Within r²SCAN, TiP2 in C2/m is found to have a computed E_g of 0.00 eV.

Within HSE06, tetragonal Tb₂Ge₂O₇ (remark: 4f levels left out) is found to have a computed E_g of 5.75 eV.